Calculated properties

Compound	System	Method	Remark	Result
amorphous SiO2 surface with an OH density of 4.1 nm⁻²	reaction O-[C3H9Si]* + ZnEt2 → O-ZnEt* + [C3H9Si]Et (ZnEt2 = diethylzinc) at a full inhibitor layer of (dimethylamino)trimethylsilane (bound by SiMe3(NMe2) + H* → SiC3H9* + C2H7N; 2.8 per nm²), 1.45 nm² supercell, gas pressure 10 Pa	transition-state theory on ωB97M-V//r2SCAN+rVV10	not checked against measurements; one patch of a glass that a learned potential made; the slab has a lower form; with estimated vibrations	log10 of the rate constant of the reaction from the adsorbed state in s⁻¹ (250 °C) -7.5
amorphous TiO2 surface with an OH density of 4.1 nm⁻²	reaction MoCl5 → MoCl4* + Cl* at a full inhibitor layer of ethanol (bound by EtOH + OH* → C2H5O* + H2O; 4.1 per nm²), less one molecule per cell,, 1.46 nm² supercell, gas pressure 10 Pa	transition-state theory on optB88-vdW//r2SCAN+rVV10	not checked against measurements; from a constrained structure, not a true saddle; one patch of a glass that a learned potential made; the constraint may raise the top; with estimated vibrations	log10 of the rate constant of the reaction from the adsorbed state in s⁻¹ (400 °C) 11.4
amorphous HfO2 surface with an OH density of 6.7 nm⁻²	reaction O-[C4H12NSi]* + HfCl4 → O-HfCl3* + [C4H12NSi]Cl at a full inhibitor layer of bis(dimethylamino)dimethylsilane (bound by SiMe2(NMe2)2 + H* → SiC4H12N* + C2H7N; 1.7 per nm²), 1.19 nm² supercell, gas pressure 10 Pa	transition-state theory on HSE06-D3(BJ)//r2SCAN+rVV10	not checked against measurements; an unconfirmed saddle; one patch of a glass that a learned potential made; with estimated vibrations	log10 of the rate constant of the reaction from the adsorbed state in s⁻¹ (250 °C) -18.7
bare ruthenium(0001)	reaction AlCl3 → AlCl2* + Cl* at a full inhibitor layer of aniline (bound by aniline → C6H6N* + ½ H2; 1.9 per nm²), less one molecule per cell,, 1.57 nm² supercell, gas pressure 10 Pa	transition-state theory on rev-vdW-DF2//r2SCAN+rVV10	not checked against measurements; with estimated vibrations	log10 of the rate constant of the reaction from the adsorbed state in s⁻¹ (250 °C) 12.3
bare Mo(110)	reaction Ru(EtCp)2 → Ru(EtCp)* + EtCp* (Ru(EtCp)2 = bis(ethylcyclopentadienyl)ruthenium) at a full inhibitor layer of aniline (bound by aniline → C6H6N* + ½ H2; 2.6 per nm²), 1.54 nm² cell, gas at 10 Pa	transition-state theory on rev-vdW-DF2//r2SCAN+rVV10	not checked against measurements; from a constrained structure, not a true saddle; its electronic state is in doubt; with estimated vibrations	log10 of the rate constant of the reaction from the adsorbed state in s⁻¹ (250 °C) -49.3
amorphous Al2O3 surface with an OH density of 7.2 nm⁻²	reaction O-[C3H9Si]* + MoO2Cl2 → O-MoOCl2(O[C3H9Si])* at a full inhibitor layer of (diethylamino)trimethylsilane (bound by SiMe3(NEt2) + H* → SiC3H9* + C4H11N; 2.7 per nm²), 1.11 nm² supercell, gas pressure 10 Pa	transition-state theory on HSE06-D3(BJ)//r2SCAN+rVV10	not checked against measurements; one patch of a glass that a learned potential made; the slab has a lower form; with estimated vibrations	log10 of the rate constant of the reaction from the adsorbed state in s⁻¹ (400 °C) 1.8
a-Si3N4 slab terminated by NH2 (4.3 nm⁻²) and NH (4.3 nm⁻²)	reaction N-H* + Ru(tmm)(CO)3 → N-Ru(CO)3(tmm·H)* (Ru(tmm)(CO)3 = tricarbonyl(trimethylenemethane)ruthenium) at a full inhibitor layer of methanesulfonic acid (bound by MeSO3H + NH2* → CH3SO3* + NH3; 3.4 per nm²), less one molecule per cell,, 1.16 nm² supercell, gas pressure 10 Pa	transition-state theory on HSE06-D3(BJ)//r2SCAN+rVV10	not checked against measurements; its edge-sharing tetrahedra may be unusually reactive; one patch of a glass that a learned potential made; the slab has a lower form; with estimated vibrations	log10 of the rate constant of the reaction from the adsorbed state in s⁻¹ (250 °C) -6.0
bare copper(111)	reaction HfCp(NMe2)3 → Hf(C5H5)(NMe2)2* + NMe2* (HfCp(NMe2)3 = (cyclopentadienyl)tris(dimethylamido)hafnium) at a full inhibitor layer of 3-hexyne (bound by hexyne → C6H9* + ½ H2; 2.7 per nm²), less one molecule per cell,, 1.48 nm² supercell, gas pressure 10 Pa	transition-state theory on rev-vdW-DF2//r2SCAN+rVV10	not checked against measurements; an unconfirmed saddle; the inhibitors move aside, over an unknown barrier; with estimated vibrations	log10 of the rate constant of the reaction from the adsorbed state in s⁻¹ (250 °C) -10.5
hydroxylated monoclinic ZrO2(-111), with 4.5 bridging OH per nm²	reaction SiMe2(NMe2)2 → SiMe2(NMe2)* + NMe2* (SiMe2(NMe2)2 = bis(dimethylamino)dimethylsilane), 1.33 nm² cell, gas at 10 Pa	transition-state theory on rev-vdW-DF2//r2SCAN+rVV10	this method missed its lab check on sticking probabilities; a lower path may exist; includes a rearrangement of the surface; with estimated vibrations	log10 of the rate constant of the reaction from the adsorbed state in s⁻¹ (250 °C) -2.5
clean TiN(100)	reaction Mo(cht)(CO)3 → C10H7MoO3* + H* (by C-H scission, on the surface's metal atoms; Mo(cht)(CO)3 = tricarbonyl(cycloheptatriene)molybdenum) at a full inhibitor layer of butanethiol (bound by BuSH → C4H9S* + ½ H2; 5.6 per nm²), 1.78 nm² supercell, gas pressure 10 Pa	transition-state theory on optB88-vdW//r2SCAN+rVV10	not checked against measurements; from a constrained structure, not a true saddle; its electronic state is in doubt; other bonds change too; the inhibitors move aside, over an unknown barrier; the reference layer relaxed to a lower form; with estimated vibrations	log10 of the rate constant of the reaction from the adsorbed state in s⁻¹ (250 °C) -57.1